First-principles data

Task: estimate the DFT (r2SCAN) result for Ga2 O3 (Ia-3).
Answer: elastic constant (C11) 367 GPa, elastic constant (C12) 136 GPa and elastic constant (C44) 83.7 GPa

Q: What does DFT (r2SCAN) give for Cu3 F8 (P2_1/c)?
A: The elastic constant (C11) is 36.0 GPa, the elastic constant (C12) is 28.9 GPa, the elastic constant (C13) is 55.3 GPa, the elastic constant (C22) is 61.8 GPa, the elastic constant (C23) is 50.3 GPa and the elastic constant (C33) is 144 GPa.

Q: What does r²SCAN+rVV10 give for Ca3Cu2Sn2P4 (P-3m1)?
A: The elastic constant (C11) is 142 GPa, the elastic constant (C12) is 39.0 GPa, the elastic constant (C13) is 21.5 GPa, the elastic constant (C33) is 59.0 GPa, the elastic constant (C44) is 26.4 GPa and the elastic constant (C14) is -2.2 GPa.

Task: estimate the DFT (r2SCAN) result for B4 Mn1 Ti3 (Pmmm).
Answer: elastic constant (C44) 136 GPa, elastic constant (C55) 161 GPa and elastic constant (C66) 231 GPa

Task: estimate the DFT (r2SCAN) result for Co6 Si1 Y12 (Im-3).
Answer: elastic constant (C11) 102 GPa, elastic constant (C12) 34.2 GPa and elastic constant (C44) 33.8 GPa

Q: What does DFT (r2SCAN) give for CrTi2S4 (C2/m)?
A: The elastic constant (C11) is 154 GPa, the elastic constant (C12) is 44.0 GPa, the elastic constant (C13) is 26.3 GPa, the elastic constant (C22) is 172 GPa, the elastic constant (C23) is 30.9 GPa and the elastic constant (C33) is 163 GPa.

Task: estimate the DFT (r2SCAN) result for Sr2Ga2O5 (Pbca).
Answer: elastic constant (C11) 117 GPa, elastic constant (C12) 43.8 GPa, elastic constant (C13) 73.2 GPa, elastic constant (C22) 120 GPa, elastic constant (C23) 58.9 GPa and elastic constant (C33) 146 GPa

Q: What does DFT (r2SCAN) give for SrZn2AlSn (I4mm)?
A: The elastic constant (C11) is 97.5 GPa, the elastic constant (C12) is 29.8 GPa, the elastic constant (C13) is 32.9 GPa, the elastic constant (C33) is 109 GPa, the elastic constant (C44) is 24.8 GPa and the elastic constant (C66) is 30.2 GPa.

Task: estimate the DFT (r2SCAN) result for Mo1 Nb1 Ta1 V1 (Imm2).
Answer: elastic constant (C11) 291 GPa, elastic constant (C12) 144 GPa, elastic constant (C13) 123 GPa, elastic constant (C22) 258 GPa, elastic constant (C23) 178 GPa and elastic constant (C33) 280 GPa

Q: What does DFT (r2SCAN) give for In1 Mg2 N4 V1 (Pmn2_1)?
A: The elastic constant (C44) is 63.1 GPa, the elastic constant (C55) is 66.9 GPa and the elastic constant (C66) is 59.8 GPa.

Task: estimate the DFT (r2SCAN) result for Cu1 Si2 Sr1 Zn1 (I-4m2).
Answer: elastic constant (C11) 159 GPa, elastic constant (C12) 34.4 GPa, elastic constant (C13) 48.2 GPa, elastic constant (C33) 163 GPa, elastic constant (C44) 74.6 GPa and elastic constant (C66) 48.9 GPa

Q: What does DFT (r2SCAN) give for TiFeCo2 (Fm-3m)?
A: The elastic constant (C11) is 291 GPa, the elastic constant (C12) is 124 GPa and the elastic constant (C44) is 121 GPa.

Task: estimate the r²SCAN+rVV10 result for C8H10N2O3 (Cc).
Answer: elastic constant (C11) 32.4 GPa, elastic constant (C12) 6.7 GPa, elastic constant (C13) 9.9 GPa, elastic constant (C22) 14.4 GPa, elastic constant (C23) 11.2 GPa and elastic constant (C33) 14.1 GPa

Task: estimate the r²SCAN+rVV10 result for Al1 Se2 Y4 (Cmcm).
Answer: elastic constant (C44) 18.7 GPa, elastic constant (C55) 38.9 GPa and elastic constant (C66) 64.5 GPa

Q: What does DFT (r2SCAN) give for apatite-type Ba5(PO4)3F?
A: The elastic constant (C11) is 109 GPa, the elastic constant (C12) is 51.2 GPa, the elastic constant (C13) is 48.1 GPa, the elastic constant (C33) is 121 GPa and the elastic constant (C44) is 29.7 GPa.

Q: What does r²SCAN+rVV10 give for Be1 F2 H6 N2 (P2_1/c)?
A: The elastic constant (C11) is 51.9 GPa, the elastic constant (C12) is 12.1 GPa, the elastic constant (C13) is 19.9 GPa, the elastic constant (C22) is 32.6 GPa, the elastic constant (C23) is 14.3 GPa and the elastic constant (C33) is 75.3 GPa.

Q: What does DFT (r2SCAN) give for Co3ZnAl4 (P4/mmm)?
A: The elastic constant (C11) is 236 GPa, the elastic constant (C12) is 110 GPa, the elastic constant (C13) is 109 GPa, the elastic constant (C33) is 205 GPa, the elastic constant (C44) is 125 GPa and the elastic constant (C66) is 130 GPa.

Task: estimate the r²SCAN+U result for Mg2 Mo1 Nb1 O6 (R3).
Answer: elastic constant (C15) -17.9 GPa

Task: estimate the DFT (r2SCAN) result for SrIr2Ga9 (P6/mmm).
Answer: elastic constant (C11) 175 GPa, elastic constant (C12) 94.9 GPa, elastic constant (C13) 44.2 GPa, elastic constant (C33) 121 GPa and elastic constant (C44) 49.3 GPa

Q: What does r²SCAN+U give for Co1 Ni2 O6 Sb1 (P1)?
A: The elastic constant (C45) is -2.9 GPa, the elastic constant (C46) is 7.5 GPa and the elastic constant (C56) is 0.7 GPa.

Task: estimate the DFT (r2SCAN) result for B1 C1 Th1 (P4_122).
Answer: elastic constant (C11) 224 GPa, elastic constant (C12) 128 GPa, elastic constant (C13) 46.7 GPa, elastic constant (C33) 315 GPa, elastic constant (C44) 61.8 GPa and elastic constant (C66) 107 GPa

Task: estimate the DFT (r2SCAN) result for Sc8FeGa3 (P63mc).
Answer: elastic constant (C11) 129 GPa, elastic constant (C12) 55.8 GPa, elastic constant (C13) 44.0 GPa, elastic constant (C33) 96.8 GPa and elastic constant (C44) 50.3 GPa

Q: What does DFT (r2SCAN) give for Sr4In5Ge2 (P2/m)?
A: The elastic constant (C46) is 0.3 GPa.

Q: What does DFT (r2SCAN) give for Ca1 In2 O4 (Cmcm)?
A: The elastic constant (C11) is 292 GPa, the elastic constant (C12) is 85.3 GPa, the elastic constant (C13) is 82.2 GPa, the elastic constant (C22) is 264 GPa, the elastic constant (C23) is 122 GPa and the elastic constant (C33) is 248 GPa.